DFT (PBE) predicts that the (100) surface of TiW (space group P21/m) (5.5 Å film) has a density of states within about 0.2 eV of the Fermi level of 1.405 states/eV per atom.
DFT (PBEsol) gives Hf1 O4 Si1 (space group #109) (remark: doubtful: the cell and its end members may not have kept one structure) an energy of mixing from SiO2 and HfO2 in the P42/mnm structure of 160.4 meV/atom.
PET-OMAD-S (machine-learned potential) gives an Ag2 Pd1 Sn1(11$\bar{2}$0) slab (space group #156) (thickness t = 6.1 Å) a surface energy of 0.77 J/m².
DFT (PBEsol) predicts that S on the I site in I2 N2 Na1 Sc1 (space group #127) (12.5% S doping) has a density of states within about 0.4 eV of the Fermi level of 0.424 states/eV per atom.